First-principles data

Task: estimate the DFT (r2SCAN) result for L21 Co$_{2}$MnGa (-2.4% uniaxial deformation along [110], cell otherwise fixed).
Answer: density of states within about 0.2 eV of the Fermi energy 0.529 states/eV per atom, average band velocity magnitude at E$_{F}$ 2.326 10⁵ m/s, spin polarization near the Fermi level 38.68 % and largest local magnetic moment (spin contribution) 2.789 μB
Experiment gives unstrained Co2MnGa (L21, Fm-3m) an ordered moment of 3 μB (for Mn).

Task: estimate the DFT (LDA) result for HfZrTa$_{2}$NbC$_{5}$ in Imm2 ((001) in-plane biaxial strain of +1.5%).
Answer: density of states within about 0.2 eV of the Fermi energy 0.322 states/eV per atom

Task: estimate the DFT (r2SCAN) result for RuCuZn$_{2}$ in Fm$\bar{3}$m.
Answer: density of states within about 0.2 eV of the Fermi energy 0.284 states/eV per atom, average band velocity magnitude at E$_{F}$ 6.458 10⁵ m/s and energy difference ΔE with respect to the P4/mmm phase 86.74 meV/atom

Task: estimate the DFT (r2SCAN) result for In$_{2}$Sn in Fm$\bar{3}$m (in the In$_{2}$Ge lattice) (remark: doubtful).
Answer: density of states within about 0.2 eV of the Fermi energy 0.191 states/eV per atom

Q: What does hybrid DFT (HSE06) give for Au$_{2}$GeSe$_{3}$ in Imm2?
A: The density of states within about 0.2 eV of the Fermi energy is 0.126 states/eV per atom.

Q: What does DFT (r2SCAN) give for Y$_{2}$FeC in Immm ((001) in-plane biaxial strain of -0.5%)?
A: The density of states within about 0.2 eV of the Fermi energy is 0.492 states/eV per atom, the average band velocity magnitude at E$_{F}$ is 3.466 10⁵ m/s, the spin polarization near the Fermi level is -7.18 % and the largest local magnetic moment (spin contribution) is 1.705 μB.

Task: estimate the DFT (r2SCAN) result for Ti$_{2}$Ni$_{4}$ZnAl in P$\bar{3}$m1.
Answer: density of states within about 0.2 eV of the Fermi energy 0.758 states/eV per atom, G$_{H}$ 55.42 GPa, Young's modulus (Voigt–Reuss–Hill average) 149.9 GPa, elastic constant C$_{11}$ 264.6 GPa, elastic constant C$_{12}$ 128.4 GPa and elastic constant C$_{13}$ 116.3 GPa

Task: estimate the TM result for Nb$_{2}$WCo$_{4}$Pt in Pmmm.
Answer: density of states within about 0.2 eV of the Fermi energy 0.794 states/eV per atom

Q: What does OFR2 give for Cs$_{2}$ZnCl$_{3}$F$_{2}$ in Amm2 (+1% uniaxial deformation along [010], cell otherwise fixed)?
A: The density of states within about 0.2 eV of the Fermi energy is 1.086 states/eV per atom.

Task: estimate the BEEF-vdW result for Fe$_{5}$Pt$_{4}$Ni in P4/mmm (uniaxially strained by +1.5% along [001]).
Answer: density of states within about 0.2 eV of the Fermi energy 0.647 states/eV per atom, spin polarization near the Fermi level -45.34 % and largest local magnetic moment (spin contribution) 2.867 μB

Q: What does DFT (PBEsol) give for RuB$_{2}$ in Pmmn?
A: The density of states within about 0.2 eV of the Fermi energy is 0.218 states/eV per atom.

Q: What does PBEsol+SOC give for Zn$_{3}$PrBi$_{2}$ in P$\bar{3}$m1 ((0001) in-plane biaxial strain of +2.4%)?
A: The density of states within about 0.2 eV of the Fermi energy is 1.447 states/eV per atom, the largest local magnetic moment (spin contribution) is 2.077 μB and the maximum absolute m$_{orb}$ over all atomic sites is 2.144 μB.

Q: What does r2SCAN+rVV10 give for AlSe$_{2}$ in P$\bar{3}$m1?
A: The density of states within about 0.2 eV of the Fermi energy is 0.622 states/eV per atom and the average band velocity magnitude at E$_{F}$ is 5.450 10⁵ m/s.

Task: estimate the DFT (r2SCAN) result for Ni2AuAgIn2 in Amm2.
Answer: density of states within about 0.2 eV of the Fermi energy 0.450 states/eV per atom

Q: What does DFT (PBEsol) give for Zr$_{2}$TiMoN$_{4}$ in P2/m ((100) in-plane biaxial strain of +3%)?
A: The density of states within about 0.2 eV of the Fermi energy is 0.352 states/eV per atom, the total energy per atom referenced to zero strain is 25.97 meV/atom and the average of the two in-plane principal stresses (tension taken as positive) is 13.22 GPa.

Q: What does DFT (r2SCAN) give for SrFe$_{2}$Se$_{4}$ in I4/m (ε$_{biax}$ = +2.4% in the (001) plane, all other strains zero)?
A: The density of states within about 0.2 eV of the Fermi energy is 0.486 states/eV per atom, the spin polarization near the Fermi level is 84.78 % and the largest local magnetic moment (spin contribution) is 2.846 μB.